First-principles data

a single Pt adatom at a B step (with a triangular microfacet) of Pd(111) by r2SCAN+rVV10 (remark: the adatom is metastable, as it's lower once it enters or rearranges the surface; the slab's magnetism may be an artefact) -> step attachment energy at the ascending step edge, relative to the terrace (negative if bound to the step) -1.023 eV
lone Mn adatom at a step of Rh(100) whose edge runs along a close-packed row by RPBE -> step attachment energy at the ascending step edge, relative to the terrace (negative if bound to the step) -0.360 eV